Calculated properties

## AgGaGeSe4 [I-4]
WC results
c13: 32.18 GPa
c33: 56.21 GPa
c44: 27.80 GPa
ν_H: 0.282
longitudinal sound velocity v_l (polycrystalline): 3.413 km s⁻¹
transverse wave speed c_T in a polycrystalline solid: 1.881 km s⁻¹

## PbS2 (lead(IV) sulfide) [I4/mcm], +1.2% uniaxial strain parallel to [100]
r2SCAN results
theoretical direct band gap: 1.049 eV

## WSi5C6 [P3m1]
LDA (VWN) results
average DOS within approximately ±0.4 eV of the Fermi level: 0.180 states/eV per atom

## TaNb2Mo3Al2 [C2]
PBEsol results
remark: without LO-TO splitting
highest Γ-point phonon frequency: 325 cm^-1

## FeGa2S4 (iron thiogallate) [P-42m]
HSE06 results
remark: not the ground state; without LO-TO splitting
highest Γ-point phonon frequency: 356 cm^-1

## Zn2Si [Fm-3m]
HISS results
average DOS within approximately ±0.2 eV of the Fermi level: 0.152 states/eV per atom
mean Fermi speed: 10.53 10⁵ m/s
isotropic shear modulus μ (Hill approximation): 39.25 GPa
modulus of elasticity (Hill average): 101.5 GPa
c11: 118.9 GPa
c12: 62.91 GPa

## Nb2AuC [R-3m]
r2SCAN+SOC results
average DOS within approximately ±0.2 eV of the Fermi level: 0.510 states/eV per atom
mean Fermi speed: 4.827 10⁵ m/s

## Ba2CuAu [P63/mmc], +1.5% [1-100] uniaxial strain, lateral dimensions fixed
r2SCAN results
nearest-neighbor distance averaged over all atoms: 3.023 Å
min. Au–1NN distance: 2.681 Å
distance from Au to its farthest first-shell neighbor: 2.698 Å

## SrAgZnGe2 [I-4m2]
optPBE-vdW results
average DOS within approximately ±0.2 eV of the Fermi level: 0.240 states/eV per atom

## LiCaTeI [R3m]
LDA results
theoretical direct band gap: 3.170 eV

## In2Al2SbAs3 [P-4m2]
BEEF-vdW results
c44: 32.84 GPa
ν_H: 0.274
empirical Vickers hardness estimate: 4.027 GPa
longitudinal sound velocity v_l (polycrystalline): 4.305 km s⁻¹
transverse wave speed c_T in a polycrystalline solid: 2.400 km s⁻¹
Debye temperature Θ_D from the average sound velocity: 261.2 K

## LaAlTe2 [Pm], -3.6% [001] uniaxial strain, lateral dimensions fixed
HSE06 results
remark: without LO-TO splitting
highest Γ-point phonon frequency: 305 cm^-1

## YIn2BiSeS3 [Pm]
r2SCAN results
density: 5.208 g cm⁻³
nearest-neighbor distance averaged over all atoms: 2.809 Å
lattice constant a: 7.075 Å
cell length b: 4.057 Å
length of lattice vector c: 8.142 Å
angle between the a and c axes of the conventional cell: 106.6 °

## BeHgS2 [P-4m2], -2.25% uniaxial strain parallel to [001]
vdW-DF3-opt2 results
theoretical direct band gap: 1.075 eV

## PbGeO4 [P21/c]
PBEsol results
Debye temperature Θ_D from the average sound velocity: 451.0 K

## CuAl2Se3Br [Cm]
SevenNet-0 (machine-learned potential) results
remark: without LO-TO splitting
highest Γ-point phonon frequency: 380 cm^-1